First-principles data

Crystal	Case	Method	Remark	Result
fluorinated monoclinic HfO2(-111), with 18.3 F per nm²	surface Hf atom (bonded to 3 O and 4 F, and to O of the adsorbate; 2.1 Å below the adsorbate-free surface's top heavy atom) beside intact adsorbed EtOH, coverage 0.76 per nm²	r2SCAN ΔSCF on r2SCAN+rVV10 geometries	its lab check passed, but had no case like this; the surface is metastable, as it has a lower form; a bond of the surface opens; less sure for a transition metal in a compound	ΔBE(Hf 4f7/2) vs. the substrate peak 1.00 eV; initial-state component of the Hf 4f7/2 binding energy shift with respect to the substrate line 0.75 eV; screening component of the substrate-referenced hafnium 4f7/2 binding-energy shift 0.25 eV
β-Si3N4(0001) slab terminated by 6.0 NH2 and 6.0 NH per square nanometer of surface	Hf atom (in C4H14HfN3; bonded to 3 N, and to 2 N of the surface) of the adsorbed product of the step N-Hf(NMe2)3* + NH3 → N-Hf(NH2)(NMe2)2* + HNMe2 (earlier: Hf(NMe2)4 binds at N-H and loses NMe2 as HNMe2), areal coverage of 0.67 per square nanometer	PBEsol ΔSCF on r2SCAN+rVV10 geometries	not checked against measurements; the product may have lower forms; less sure for a transition metal in a compound	change in hafnium 4f7/2 binding energy from Hf bound to 4 N in tetrakis(dimethylamino)hafnium gas -1.15 eV
CH3-terminated amorphous SiO2 (4.1 Si-CH3 nm⁻²)	Hf atom (bonded to 4 Br, and to 2 O of the surface) of intact adsorbed HfBr4, areal coverage of 0.69 per square nanometer	r2SCAN ΔSCF on r2SCAN+rVV10 geometries	not checked against measurements; one small patch, and a learned potential made the glass; less sure for a transition metal in a compound	shift in Hf 4f7/2 core ionisation energy relative to hafnium attached to 4 Br in HfBr4 gas -1.82 eV; Hf 4f7/2 binding-energy shift excluding final-state relaxation, relative to Hf coordinated to 4 Br in gaseous HfBr4 -1.11 eV; final-state term of ΔBE(Hf 4f7/2) vs. gas-phase HfBr4 (reference Hf bonded to 4 Br) -0.71 eV